Compound, Symmetry, Case, Theory, Remark, Result
Ba1 La1 O5 Ti2, "P4/mmm, no. 123", -, HSE06 hybrid DFT, -, density of states within about 0.4 eV of the Fermi level 0.270 states/eV per atom
Pb3 Te1 Zr5, "P6₃/mcm, no. 193", -, SOGGA11, -, density of states within about 0.4 eV of the Fermi level 0.548 states/eV per atom
Mg3La4Ag, P4/mmm, "Hg substituting for Ag, 1 in 4", r2SCAN meta-GGA, -, density of states within about 0.4 eV of the Fermi level 0.999 states/eV per atom
ordered Sn₀.₂₅Si₀.₂₅Ge₀.₅, "Pmm2, no. 25", "neutral Ge vacancy defect (VGe) (site 3 of 6), 32-atom supercell", optPBE-vdW, doubtful, net spin moment of the cell 0.002 μB